Simulation summary

Q: What does r2SCAN+D3(BJ) give for monoclinic Bi6Se4S2Te3 (space group Cm)?
A: The mean electron mass is 0.18 electron masses.

Task: estimate the LDA result for the (001) surface of MnIr2Ni6 (space group P-1) (10.8 Å film) (remark: not the ground state).
Answer: density of states within about 0.2 eV of the Fermi level 1.814 states/eV per atom, spin polarisation near the Fermi level -7.91 % and largest spin moment on one atom 2.607 μB

Task: estimate the evGW0@r2SCAN result for Au at the Zn position (Au_Zn) in tetragonal Ag2ZnCl4 (space group I-4) (1 of 5 replaced).
Answer: calculated widest gap near the Fermi level 2.348 eV and calculated gap between filled and empty levels 1.593 eV

Q: What does r²SCAN give for the (010) surface plane of orthorhombic barium manganese tetrafluoride (BaMnF4) (space group Cmc21) (7.5 Å slab) (remark: not the ground state)?
A: The ionization potential is 4.59 eV.

Task: estimate the MS-PBEl result for Cr at the Ga position (Cr_Ga) in tetragonal Ga2Se2Te (space group I41md) (1 of 16 replaced).
Answer: net spin moment of the cell 3 μB and largest spin moment on one atom 3.109 μB

Task: estimate the r2SCAN+rVV10 result for a neutral Te vacancy (V_Te) in tetragonal Cu2MoTe4 (space group I-4) (35-atom supercell, referenced to the pure elements).
Answer: defect formation energy 2.90 eV

Q: What does HSE give for Co at the Pd position (Co_Pd) in tetragonal TiPd (space group P4/mmm) (1 of 16 replaced)?
A: The density of states within about 0.4 eV of the Fermi level is 0.900 states/eV per atom.

Q: What does HISS give for Br substituting for Se (next to 3 Ta) in a sheet of VTaCSe2 (25% Br) (remark: doubtful)?
A: The work function is 4.44 eV.

Task: estimate the r²SCAN result for a neutral Pd vacancy (V_Pd) in tetragonal FePt4Pd4 (space group I4/mmm) (27-atom supercell, referenced to the pure elements) (remark: doubtful: it includes the strain energy of another functional's geometry).
Answer: defect formation energy 1.27 eV

Q: What does r²SCAN give for a neutral In-on-Hf antisite (In_Hf) (site 2 of 2) in monoclinic Hf2InTe4 (space group P2/m) (28-atom supercell, referenced to the pure elements)?
A: The defect formation energy is 1.33 eV.

Task: estimate the r²SCAN result for neutral interstitial H (H_i) in monoclinic Ba3Mg2Al7 (space group C2/m) (36-atom supercell, referenced to the pure elements).
Answer: defect formation energy 0.06 eV

Task: estimate the optB88-vdW result for Cl at the Se position (Cl_Se) (site 2 of 5) in trigonal TaSn4Se10 (space group P-3m1) (1 of 30 replaced) (remark: doubtful: it includes the strain energy of another functional's geometry).
Answer: substitution energy -1.08 eV

Task: estimate the sX-LDA result for the (11-20) surface plane of rhombohedral ZnAl4As4Se (space group R3m) (6.0 Å slab).
Answer: ionization potential 5.77 eV

Q: What does GGA-PBEsol give for orthorhombic Cd2SeS (space group Pmc21)?
A: The hole mass (harmonic mean over directions) is 0.250 m_e.

Q: What does WC give for Li at the Mg position (Li_Mg) in orthorhombic MgW2O6 (space group Pmn21) (1 of 4 replaced)?
A: The density of states within about 0.4 eV of the Fermi level is 0.296 states/eV per atom.

Task: estimate the HSE result for Sn at the Al position (Sn_Al) in cubic ScAgZnAl (space group F-43m) (1 of 8 replaced).
Answer: density of states within about 0.4 eV of the Fermi level 0.290 states/eV per atom